| compound | space group | functional | remark | formation energy [eV/atom] |
|---|---|---|---|---|
| Hf3ZrS8 | R-3m | HSE06+D3(BJ) | doubtful: it includes the strain energy of another functional's geometry | -1.84 |
| ordered GeSe₀.₅Te₀.₅ | No. 8 | rev-vdW-DF2 | - | -0.14 |
| Ge13Si3 | R3m | r2SCAN-L | doubtful: it includes the strain energy of another functional's geometry | 0.01 |
| Ac₂HfN₂S₂ | No. 139 | SevenNet-0 (machine-learned potential) | - | -1.96 |
| Nb2NiAl3 | P63/mmc | rSCAN | doubtful: it includes the strain energy of another functional's geometry | -0.58 |
| ordered PbS₀.₅Se₀.₅ | No. 156 | LDA | doubtful: it includes the strain energy of another functional's geometry | -0.40 |
| TaWN | No. 129 | MACE-MPA-0 (machine-learned potential) | - | -0.70 |
| Mn₂FePd₉ | No. 164 | PBEsol | - | -0.16 |